Q: What does DFT (r2SCAN) give for the Mn<sub>Cu</sub> defect in CoAg<sub>2</sub>Cu (space group Pmm2) (doped with 12.5% manganese)?
A: The a is 2.734 Å, the b-axis length is 4.487 Å, the lattice constant c is 4.816 Å, the mean dopant–neighbour distance over the 12 closest atoms is 2.766 Å and the ΔV<sub>atom</sub>/V<sub>atom</sub> is 1.460 %.

Task: estimate the DFT (r2SCAN) result for LaAu<sub>4</sub>ZnAl<sub>2</sub> (space group R-3m).
Answer: a 4.405 Å and lattice constant c 27.53 Å